Computed values

| Crystal | Symmetry | Case | Theory | Remark | m$_e$* [m_e] |
|---|---|---|---|---|---|
| orthorhombic CsRbSr$_2$Cl$_6$ | Cmmm | - | TPSS | - | 0.44 |
| tetragonal BaMgO$_2$ | P4/nmm | - | HSE06 | - | 0.50 |
| cubic Mg$_4$SeO$_3$ | Pm-3m | - | vdW-DF2 | - | 0.26 |
| rhombohedral InS (indium monosulfide) | R-3m | 2D sheet, 2 layers | HSE06+D3 | - | 0.22 |
| tetragonal Rb$_2$TeCl$_6$ (rubidium hexachlorotellurate) | I4/m | - | mBEEF | - | 0.81 |
| rhombohedral NaAlSnPbO$_6$ | R3 | - | LDA | - | 0.27 |
| monoclinic GaAlSe$_3$ | C2/m | 2D sheet, 1 layer | GAM | doubtful | 0.25 |
| trigonal Li$_2$TeCl$_6$ | P-31m | 2D sheet, 3 layers | HISS+SOC | - | 1.30 |
| monoclinic Au$_2$AlGaGe$_2$Se$_8$ | C2 | - | r2SCAN+D3(BJ) | - | 0.15 |
| monoclinic CaPbBi$_2$As$_2$O$_{12}$ | C2 | - | r²SCAN | - | 0.72 |
| tetragonal LiAl$_5$S$_4$Se$_4$ | P-42m | - | r²SCAN | - | 0.47 |
| tetragonal BaAl$_2$S$_4$ (barium thioaluminate) | I422 | - | PBEsol+D3(BJ) | - | 0.51 |
| tetragonal Hf$_2$SiGeO$_8$ | I-4m2 | - | r²SCAN | - | 0.59 |
| BiSbSe3 | Pmn21 | - | r2SCAN+D4 | - | 0.34 |
| monoclinic CaAgAuSiS$_4$ | C2 | - | r²SCAN | - | 0.33 |
| W3S5Te | Cm | - | GFN1-xTB (tight binding) | doubtful: it relaxed to a cell whose proportions differ from the given one's by over 8% | 0.60 |
| monoclinic HfSSe | C2/m | 2D sheet, 1 layer | r²SCAN | - | 0.36 |
| orthorhombic MgVO$_3$ | Cmcm | - | r²SCAN | - | 2.34 |
| orthorhombic Ba$_4$TeSeH$_4$ | Cmmm | - | PBEsol | - | 0.43 |
| γ-H$_4$NBr | P4/nmm | - | LDA | - | 0.31 |
| triclinic Ag$_2$CdGeTe$_3$S | P1 | - | r²SCAN | - | 0.08 |
| monoclinic AsSe$_2$ | C2 | 2D sheet, 2 layers | LDA | - | 0.53 |
| Rb3K2CuAsP | R3m | - | r2SCAN+D4+SOC | - | 0.24 |
| trigonal Ba$_4$In$_3$GaBi$_4$ | P3m1 | - | PBEsol | - | 0.83 |
| hexagonal BaAl$_2$Ga$_2$O$_7$ | P6$_3$/m | - | LDA | - | 0.37 |
| monoclinic Al$_5$As$_3$PSb | Cm | - | PBEsol | doubtful | 0.32 |
| KPb2C2O6F | P63/mmc | sheet, 1 layer | r2SCAN+D3(BJ) | - | 1.53 |
| trigonal BaMgAsH | P3m1 | - | HISS | doubtful | 0.35 |
| ScAgZrS4 | Imma | - | LDA | - | 0.23 |
| InGa4PAs4 | R3m | - | r²SCAN | - | 0.05 |
| monoclinic AlGaGe$_2$Se$_2$ | P2/m | - | r2SCAN+rVV10 | doubtful | 0.15 |
| triclinic MgBeSi$_2$AsP$_3$ | P1 | - | HSE06 | - | 0.36 |